Ru2ScSi (Cmcm)
functional: r²SCAN
abs. cross section per particle volume (small sphere in water, 400–700 nm): 13 μm²/μm³
abs. cross section per particle volume (small sphere in water, 700–1350 nm): 4.5 μm²/μm³

InAu4Sc2Y (R-3m)
functional: r²SCAN
L* value: 80
a* coordinate in CIELAB color space: 2
colour coordinate b*: 10
CIE 1976 a,b chroma: 10

CsKSn2O3 (R-3m)
functional: r2SCAN+rVV10
average Cs Bader charge: 0.77 e
average K Bader charge: 0.84 e
average Sn Bader charge: 1.26 e
average O Bader charge: -1.38 e

Co2FeCr (P4/mmm)
functional: r²SCAN
average Cr Bader charge: 0.67 e
average Fe Bader charge: 0.05 e
average Co Bader charge: -0.36 e

RhNi2Mn (P4/mmm)
functional: r²SCAN
average Mn Bader charge: 0.78 e
average Ni Bader charge: -0.09 e
average Rh Bader charge: -0.60 e

Zn9Ni2Y (I4_1/amd)
functional: r²SCAN
shear modulus μ: 40.6 GPa
tensile modulus: 109 GPa
Poisson's coefficient ν: 0.34
D_calc: 7.61 g/cm3
incompressibility K: 110 GPa
universal anisotropy index (5G_V/GR + KV/KR − 6): 0.51

Nb5Ge2As (I4/mcm)
functional: r²SCAN
calculated VBM–CBM gap: 0.00 eV

BaAgScSeS2 (Cmcm)
functional: r²SCAN
EFG tensor eigenvalue Vzz for S: 3.73 ×10²¹ V/m²
sulfur electric field gradient (EFG) asymmetry parameter: 0.67
absolute value of eQV_zz/h at the sulfur nucleus: 6.26 MHz
highest S NQR frequency: 3.36 MHz

RuMg4Y5 (P4/mmm)
functional: r²SCAN
incompressibility K: 48.5 GPa

Y3Ni3Al (Cmcm)
functional: r²SCAN
remark: metallic, and in good metals electrons carry most of the heat
Pugh's ratio B/G: 3.92
longitudinal acoustic velocity: 4.54 km s⁻¹
transverse elastic wave velocity vt: 1.98 km s⁻¹
vm: 2.24 km s⁻¹
Debye temperature (ΘD): 249 K
theoretical minimum κL: 0.66 W/(m·K)

AlGaCa3Si2 (Imm2)
functional: r²SCAN
second-order elastic constant C44: 30.2 GPa
second-order elastic constant C55: 42.6 GPa
second-order elastic constant C66: 40.2 GPa

AuSb2H4F16 (P-1)
functional: r2SCAN+rVV10
second-order elastic constant C45: 1.9 GPa
second-order elastic constant C46: 0.1 GPa
second-order elastic constant C56: -2.4 GPa

Pt8Ge (I4/mmm)
functional: r²SCAN
formation energy from the elements: -0.09 eV per atom

Pt9InSn2 (P4/mmm)
functional: r²SCAN
Pt 5d PDOS at EF (states/eV/Pt atom): 0.55
In 5s PDOS at EF (states/eV/In atom): 0.002
In 5p PDOS at EF (states/eV/In atom): 0.015
Sn 5s PDOS at EF (states/eV/Sn atom): 0.001
Sn 5p PDOS at EF (states/eV/Sn atom): 0.020

InZr4Si (P4/mcc)
functional: r²SCAN
Zr 4d PDOS at EF (states/eV/Zr atom): 0.94
In 5s PDOS at EF (states/eV/In atom): 0.022
In 5p PDOS at EF (states/eV/In atom): 0.37
Si 3p PDOS at EF (states/eV/Si atom): 0.14

eta-carbide Cr3Nb3C
functional: r²SCAN
4d-projected electron count per Nb site in the occupied bands: 4.1
DOS-weighted average of E − EF over occupied Nb 4d states: -2.55 eV
3d-projected electron count per Cr site in the occupied bands: 5.1
DOS-weighted average of E − EF over occupied Cr 3d states: -1.92 eV
2p-projected electron count per C site in the occupied bands: 3.2
DOS-weighted average of E − EF over occupied C 2p states: -4.13 eV

RhRuBaGe2 (I-4m2)
functional: r²SCAN
average Ba Bader charge: 1.30 e
average Ru Bader charge: -0.44 e
average Rh Bader charge: -0.61 e
average Ge Bader charge: -0.13 e

PbSr3Te4 (P4/mmm)
functional: r2SCAN+rVV10
ΔE(VB1–VB2): 0.46 eV

GaIrFeTi (F-43m)
functional: r2SCAN shifted to the HSE06 gap
direct absorption coefficient at 589 nm: 69 per μm
photovoltaic efficiency limit of a 0.5 μm film from direct optical transitions: 28.1 %

Rh6MnCr5 (Cmmm)
functional: r²SCAN
NN Cr–Rh separation: 2.65 angstrom
NN Mn–Rh separation: 2.66 angstrom

Pb2MoO3F4 (Cc)
functional: r²SCAN
atomic volume: 14.6 Å^3/atom

IrScSr3O6 (R-3c)
functional: r²SCAN
electron density-of-states effective mass: 3.6 m_e
Nc at 300 K: 1.7e+20 cm^-3
splitting between the lowest and second-lowest conduction bands: 0.22 eV
hole effective mass: 2.2 m_e
density of states effective mass of holes: 2.5 m_e
effective density of states at the valence band edge at 300 K: 1e+20 cm^-3

PuKRb2Br6 (P2_1/c)
functional: r2SCAN+U
formation energy from the elements: -2.03 eV per atom

PaPSe (I4/mmm)
functional: r²SCAN
formation energy from the elements: -1.39 eV per atom